Calculated properties

With DFT (PBEsol), we obtain for NaH2SI (Pmma) an energy of formation of -0.66 eV/atom.